Simulation summary

ωB97M(2)//PBE0-D3(BJ) run on the gas-phase reaction SiCl3N(CH3)2 → SiCl3N(CH2)(CH3) + H (remark: not checked against measurements) finished: reaction enthalpy at 298 K = 393.6 kJ/mol
CCSD(T)//PBE0-D3(BJ) run on gas-phase reaction PH2(NEt2) → PH3 + EtN=CHMe (remark: not checked against measurements) finished: reaction enthalpy at 298 K = 52.5 kJ/mol
r2SCAN-D4//PBE0-D3(BJ) run on the gas-phase reaction Ta(NEt2)5 + HF → TaF(NEt2)4 + HNEt2 (remark: not checked against measurements) finished: reaction enthalpy at 298 K = -130.8 kJ/mol
ωB97M-V//ωB97X-D3(BJ) run on the gas-phase ligand exchange Pt(acac)2 + SiH2Cl2 → Pt(acac)Cl + SiH2ClOC(CH3)(CHC(CH3)(O)), acac: acetylacetonate (remark: not checked against measurements) finished: reaction enthalpy at 298 K = 119.0 kJ/mol, Gibbs energy of reaction at 100 °C and 1 bar = 95.2 kJ/mol, Gibbs energy of reaction at 200 °C and 1 bar = 88.8 kJ/mol, Gibbs energy of reaction at 300 °C and 1 bar = 82.5 kJ/mol, Gibbs energy of reaction at 400 °C and 1 bar = 76.1 kJ/mol
PBE0-D3(BJ)//ωB97X-D3(BJ) run on gas-phase abstraction TaH3Cp2 + OH → TaH2Cp2 + H2O (remark: the same calculation in ωB97M-V missed its lab check on transition metals' reaction enthalpies; strong spin-orbit coupling is left out) finished: reaction enthalpy at 298 K = -222.7 kJ/mol
ωB97M(2)//PBE0-D3(BJ) run on gas-phase reaction Nb(OEt)5 → Nb(OH)(OEt)4 + C2H4 (remark: not checked against measurements) finished: reaction enthalpy at 298 K = 64.2 kJ/mol
ωB97M-V//ωB97X-D3(BJ) run on the gas-phase ligand exchange Ru(EtCp)2 + AlCl3 → Ru(EtCp)Cl + Al(EtCp)Cl2 (remark: not checked against measurements) finished: reaction enthalpy at 298 K = 239.9 kJ/mol, Gibbs energy of reaction at 100 °C and 1 bar = 222.4 kJ/mol, Gibbs energy of reaction at 200 °C and 1 bar = 218.2 kJ/mol, Gibbs energy of reaction at 300 °C and 1 bar = 214.0 kJ/mol, Gibbs energy of reaction at 400 °C and 1 bar = 209.8 kJ/mol
r2SCAN-D4//ωB97X-D3(BJ) run on gas-phase ligand exchange Cu(iPr-amd) + Zn(C2H5)2 → Cu(C2H5) + Zn(iPr-amd)(C2H5), iPr-amd: N,N'-diisopropylacetamidinate (remark: not checked against measurements) finished: reaction enthalpy at 298 K = -42.6 kJ/mol
ωB97M-V//PBE0-D3(BJ) run on the gas-phase reaction TiCp2(OtBu)2 → TiCp2(OH)(OtBu) + Me2C=CH2 (remark: not checked against measurements) finished: reaction enthalpy at 298 K = 60.4 kJ/mol, Gibbs energy of reaction at 298 K and 1 bar = 4 kJ/mol, Gibbs energy of reaction at 500 K and 1 bar = -36 kJ/mol, Gibbs energy of reaction at 700 K and 1 bar = -76 kJ/mol
CCSD(T)//PBE0-D3(BJ) run on the gas-phase reaction Al(N(CH3)2)2(Me-amd) → Al(N(CH3)2)2 + Me-amd, Me-amd: N,N'-dimethylacetamidinate (remark: not checked against measurements; the program warned about an electronic state) finished: reaction enthalpy at 298 K = 505.7 kJ/mol
ωB97M-V//PBE0-D3(BJ) run on gas-phase reaction PtCp2 + H2O → PtCp(OH) + CpH (remark: not checked against measurements) finished: reaction enthalpy at 298 K = 113.3 kJ/mol, Gibbs energy of reaction at 298 K and 1 bar = 105 kJ/mol, Gibbs energy of reaction at 500 K and 1 bar = 98 kJ/mol, Gibbs energy of reaction at 700 K and 1 bar = 92 kJ/mol
optB88-vdW//PBE0-D3(BJ) run on gas-phase reaction NbCp(CO)4 → Nb(CO)4 + Cp (remark: not checked against measurements) finished: reaction enthalpy at 298 K = 434.7 kJ/mol
ωB97M-V//ωB97X-D3(BJ) run on vapor-phase ligand metathesis of CuI with AlCl3 giving CuCl and AlCl2I (remark: not checked against measurements) finished: reaction enthalpy at 298 K = 54.5 kJ/mol, Gibbs energy of reaction at 100 °C and 1 bar = 51.1 kJ/mol, Gibbs energy of reaction at 200 °C and 1 bar = 50.3 kJ/mol, Gibbs energy of reaction at 300 °C and 1 bar = 49.5 kJ/mol, Gibbs energy of reaction at 400 °C and 1 bar = 48.8 kJ/mol
ωB97M-V//ωB97X-D3(BJ) run on silylation channel of the gas-phase ScCl3 + SiHCl3 reaction leading to Sc(SiCl3)Cl2 + HCl (remark: not checked against measurements) finished: reaction enthalpy at 298 K = 146.5 kJ/mol, Gibbs energy of reaction at 100 °C and 1 bar = 149.7 kJ/mol, Gibbs energy of reaction at 200 °C and 1 bar = 151.3 kJ/mol, Gibbs energy of reaction at 300 °C and 1 bar = 152.8 kJ/mol, Gibbs energy of reaction at 400 °C and 1 bar = 154.4 kJ/mol
r2SCAN-D4//ωB97X-D3(BJ) run on the gas-phase ligand exchange RhCl3 + BH3 → RhHCl2 + BH2Cl (remark: not checked against measurements; a ground state's spin is unsure) finished: reaction enthalpy at 298 K = -125.0 kJ/mol
ωB97M-V//ωB97X-D3(BJ) run on gas-phase reaction Ru(tmm)(CO)2 + Si(OH)(NH2)3 → RuH(OSi(NH2)3)(tmm)(CO)2, second reactant: a molecular model of a silanol on nitride; surface modeled: silicon nitride; tmm: trimethylenemethane (remark: not checked against measurements; the pair has a much lower bound form, so the molecule may stay on the site instead; the new group bends back onto the metal, which a surface may not allow; a species has a lower, rearranged form; a species is a high-lying triplet, not what would really form) finished: reaction enthalpy at 298 K = 104.0 kJ/mol, Gibbs energy of reaction at 100 °C and 1 bar = 166.5 kJ/mol, Gibbs energy of reaction at 200 °C and 1 bar = 184.5 kJ/mol, Gibbs energy of reaction at 300 °C and 1 bar = 202.4 kJ/mol, Gibbs energy of reaction at 400 °C and 1 bar = 220.2 kJ/mol
r2SCAN-D4//PBE0-D3(BJ) run on gas-phase reaction MgBr2 + NH3 → MgBr(NH2) + HBr (remark: not checked against measurements) finished: reaction enthalpy at 298 K = 141.1 kJ/mol
PBE0-D3(BJ)//ωB97X-D3(BJ) run on the gas-phase reaction MoCl5 + SiH3NHSiH3 → Mo(N(SiH3)2)Cl4 + HCl, second reactant: a molecular model of an imide bridge; surface modeled: silicon nitride (remark: not checked against measurements) finished: reaction enthalpy at 298 K = -23.7 kJ/mol
optB88-vdW//PBE0-D3(BJ) run on the gas-phase reaction IrF5 → IrF4 + F (remark: not checked against measurements) finished: reaction enthalpy at 298 K = 225.6 kJ/mol
PBE0-D3(BJ)//ωB97X-D3(BJ) run on gas-phase reaction HF + Si(NH2)3 → H + SiF(NH2)3, second reactant: a molecular model of a K centre, which is a threefold Si with an unpaired electron; surface modeled: silicon nitride (remark: not checked against measurements) finished: reaction enthalpy at 298 K = -111.9 kJ/mol
RPBE//PBE0-D3(BJ) run on the gas-phase reaction SiH3CH3 → SiH2CH3 + H (remark: not checked against measurements) finished: reaction enthalpy at 298 K = 356.4 kJ/mol
CCSD(T)//PBE0-D3(BJ) run on gas-phase reaction Se(OMe)2 + NH3 → Se(NH2)(OMe) + MeOH (remark: not checked against measurements) finished: reaction enthalpy at 298 K = -3.8 kJ/mol
ωB97M-V//PBE0-D3(BJ) run on gas-phase reaction PH2(NHtBu) → PH + tBuNH2 (remark: not checked against measurements) finished: reaction enthalpy at 298 K = 212.8 kJ/mol, Gibbs energy of reaction at 298 K and 1 bar = 168 kJ/mol, Gibbs energy of reaction at 500 K and 1 bar = 137 kJ/mol, Gibbs energy of reaction at 700 K and 1 bar = 106 kJ/mol
ωB97M-V//PBE0-D3(BJ) run on gas-phase reaction Pb(OiPr)2 → Pb(OH)(OiPr) + propene (remark: not checked against measurements) finished: reaction enthalpy at 298 K = 57.4 kJ/mol, Gibbs energy of reaction at 298 K and 1 bar = 4 kJ/mol, Gibbs energy of reaction at 500 K and 1 bar = -35 kJ/mol, Gibbs energy of reaction at 700 K and 1 bar = -75 kJ/mol
PW6B95-D3(BJ)//ωB97X-D3(BJ) run on vapor-phase ligand metathesis of WF6 with AlH3 giving WHF5 and AlH2F (remark: not checked against measurements) finished: reaction enthalpy at 298 K = -17.0 kJ/mol
r2SCAN-D4//ωB97X-D3(BJ) run on vapor-phase ligand metathesis of RhCl(CO)2 with SiH(CH3)3 giving RhH(CO)2 and SiCl(CH3)3 (remark: not checked against measurements) finished: reaction enthalpy at 298 K = -20.2 kJ/mol
r2SCAN-D4//PBE0-D3(BJ) run on gas-phase reaction Mo(N(CH3)2)4 → MoH(N(CH3)2)3 + CH3NCH2 (remark: not checked against measurements; a ground state's spin is unsure) finished: reaction enthalpy at 298 K = 171.0 kJ/mol
ωB97M(2)//PBE0-D3(BJ) run on gas-phase reaction TiH(OEt)3 → Ti(OEt)2 + EtOH (remark: not checked against measurements) finished: reaction enthalpy at 298 K = 274.2 kJ/mol
RPBE//PBE0-D3(BJ) run on the gas-phase reaction Al(CH3)2Cp → AlCp + C2H6 (remark: not checked against measurements) finished: reaction enthalpy at 298 K = 21.7 kJ/mol
CCSD(T)//PBE0-D3(BJ) run on the gas-phase reaction Ag(OMe) → AgH + HCHO (remark: not checked against measurements) finished: reaction enthalpy at 298 K = 35.8 kJ/mol
PW6B95-D3(BJ)//ωB97X-D3(BJ) run on the gas-phase abstraction Nb(CH3)3Cl2 + H → Nb(CH3)3Cl + HCl (remark: the same calculation in ωB97M-V missed its lab check on transition metals' reaction enthalpies) finished: reaction enthalpy at 298 K = -53.6 kJ/mol
ωB97M(2)//PBE0-D3(BJ) run on gas-phase reaction Te(iPr)2 + H2O → Te(iPr)(OH) + C3H8 (remark: not checked against measurements) finished: reaction enthalpy at 298 K = 26.0 kJ/mol